We ran r²SCAN+rVV10 on the reaction Al-O + HBr → Al-Br + H-O of one molecule with one Al-O bond in Al3O3N glass (at one 1.84 Å bond picked as typical, with the attacked Al bonded to 4 O and 1 N, and the leaving O to 3 Al at angles of 95° and 122° to the bond, with the molecule beside it, before it reacts) (remark: a learned potential made the glass; other bonds change too) and found that its atoms-in-molecules (AIM) charge on the Al undergoing attack is 2.49 e, its QTAIM charge of the leaving O atom is -1.66 e, its partial charge (Bader) on the molecule's Br is -0.25 e and its Bader charge q(H) of the transferred atom is 0.15 e.